Computed values

amorphous In-Ga-Zn-O (In:Ga:Zn = 1:2:1), O atom (of those within 4 Å) whose 1s level changes most at an O vacancy (charge +2) by r²SCAN ΔSCF (remark: not checked against measurements; a learned potential made the glass; without the cell's charged background, about 0.2 eV higher per unit of positive charge; some sites aren't minima in HSE06; some sites include a lasting rearrangement of the glass) => average O 1s BE shift for the 3 sites with 2 In and 1 Ga nearest neighbors (vs. the O mean in the defect-free film) -0.21 eV, average O 1s BE shift for the 3 sites with 1 In and 2 Ga nearest neighbors (vs. the O mean in the defect-free film) 0.40 eV, avg. ΔBE(O 1s) (4 sites bonded to 1 In + 2 Ga + 1 Zn, vs. mean O BE of the defect-free film) 0.87 eV
non-crystalline In-Zn oxide of metal composition In:Zn = 1:3, O atom (of a hydroxyl; neighbours Zn at 1.97 Å (which has 4 O), Zn at 2.00 Å (4 O), Zn at 2.05 Å (4 O); H at 1.017 Å; 1.02 Å from the defect) at two interstitial H from a split H2 (charge 0; as one H on metal and a hydroxyl; the metals nearest to either H are Zn at 1.6 Å, Zn at 2.3 Å, Zn at 2.4 Å, Zn at 2.4 Å and Zn at 2.6 Å) by LAK ΔSCF on r²SCAN geometries (remark: a learned potential made the glass) => core-electron binding energy shift ΔCEBE of O 1s from the O mean in the defect-free film 2.14 eV